Computed values

Within r²SCAN, (10-10) cleavage through a layer of substitutional Te on N sites in aluminium nitride (P63mc, #186) (wurtzite phase, Te areal density 1.62 nm⁻² (1 per 4 in-plane primitive cells), neutral supercell, cleavage plane between atomic layers separated by 1.79 Å, mixed Al/N termination on each side, Te on the relaxed cleavage surface) is found to have a QTAIM atomic charge q(Te) of -1.38 e, a d_min(Te-Al) of 2.706 Å, a Te height above the topmost host atom of 1.05 Å and a Te site moment, m(Te) of 0.00 Bohr magnetons.

Within r²SCAN, a H–Te defect pair (H_i–Te_As) in zinc-blende aluminium arsenide (charge 0, atom: Te with 4 Al at 2.66 to 3.13 Å, part of the defect) is found to have a net Bader charge on Te in the ground state of -1.36 e.